First-principles data

crystal  symmetry  functional  result
K4O4Tc  C2/m, No. 12  DFT (r2SCAN)  electron band mass 15.00 m_0
C28H28Cl6Fe2N4O2S2  P-1, No. 2  r2SCAN+rVV10  electron band mass 12.00 m_0
C6H4Cu2N4S2  P21/c  r2SCAN+rVV10  slope of Eg versus pressure 5.9 meV/GPa; calculated band gap volume deformation potential -0.11 eV; calculated dE_g^dir/d ln V -0.09 eV; K 18.4 GPa
Ba3O7Sc2  I4/mmm, No. 139  DFT (r2SCAN)  number of 5p electrons per barium atom in filled states 5.9; occupied Ba 5p band center relative to the Fermi level -10.46 eV; number of 3d electrons per scandium atom in filled states 1.3; occupied Sc 3d band center relative to the Fermi level -2.06 eV; number of 2p electrons per oxygen atom in filled states 5.1; occupied O 2p band center relative to the Fermi level -1.42 eV
Ba4Cu3In  Pmm2  DFT (r2SCAN)  ε″ (interband, 3 eV) 7.6; ε″ (interband, 5 eV) 3.3
C2O6RhTl  R-3, No. 148  DFT (r2SCAN)  number of 2p electrons per carbon atom in filled states 1.4; occupied C 2p band center relative to the valence band maximum -7.39 eV; number of 2p electrons per oxygen atom in filled states 4.7; occupied O 2p band center relative to the valence band maximum -4.67 eV
C20H18B2N2O12  P-1, No. 2  r2SCAN+rVV10  density of states effective mass for electrons 6.1 m_0; 300 K effective density of conduction-band states NC 3.8e+20 cm^-3; energy distance from the lowest conduction band to the next 0.52 eV; hole mass 22 m_0; effective hole mass for density of states calculations 15 m_0; VB effective density of states at 300 K 1.5e+21 cm^-3
BaSrBi  P4/nmm  r2SCAN+rVV10  11 component of the elastic stiffness tensor in Voigt notation 47.2 GPa; 12 component of the elastic stiffness tensor in Voigt notation 17.1 GPa; 13 component of the elastic stiffness tensor in Voigt notation 11.8 GPa; 33 component of the elastic stiffness tensor in Voigt notation 64.0 GPa; 44 component of the elastic stiffness tensor in Voigt notation 14.0 GPa; 66 component of the elastic stiffness tensor in Voigt notation 27.9 GPa
Ba2CuGePd6  C2/m, No. 12  DFT (r2SCAN)  DOS(EF) 0.33 per eV per atom
apatite-type barium chlorovanadate  -  r2SCAN shifted to the HSE06 gap  ordinary index no at 589 nm (E ⊥ c) 1.91; refractive index nc at 589 nm 1.92
strontium tantalum oxynitride  Cc, No. 9  DFT (r2SCAN)  hole effective mass along [100] 0.65 m_0; hole effective mass along the b axis 0.69 m_0
AuInZr  F-43m, No. 216  DFT (r2SCAN)  energy above the convex hull 0.0 meV per atom; atomization energy per atom 4.45 eV per atom; ρ 9.90 g cm⁻³; E_form (SOC) -0.659 eV per atom
Cs2MnSn3O8  R3m  r2SCAN+U  mean Bader basin volume V_Bader of Cs 35.6 Å^3; mean Bader basin volume V_Bader of Mn 10.7 Å^3; mean Bader basin volume V_Bader of Sn 10.5 Å^3; mean Bader basin volume V_Bader of O 15.9 Å^3
Nb5P3  Pnma, No. 62  DFT (r2SCAN)  mean Bader basin volume V_Bader of Nb 14.5 Å^3; mean Bader basin volume V_Bader of P 17.8 Å^3
Zn2GeSiAs4  I-4  DFT (r2SCAN)  mean Bader basin volume V_Bader of Zn 15.8 Å^3; mean Bader basin volume V_Bader of Ge 19.1 Å^3; mean Bader basin volume V_Bader of Si 13.8 Å^3; mean Bader basin volume V_Bader of As 27.9 Å^3
CoIrAl2  Fm-3m  DFT (r2SCAN)  heat of formation -0.82 eV per atom